DFT results

Within GFN1-xTB (tight binding), ordered AlP0.2As0.8 in I-4m2 is found to have a lowest zone-centre optic mode frequency (negative when imaginary) of 54.31 cm-1.
Within DFT (PBEsol), LaZrZnCd in I4/mmm is found to have a lowest zone-centre optic mode frequency (negative when imaginary) of 46.35 cm-1.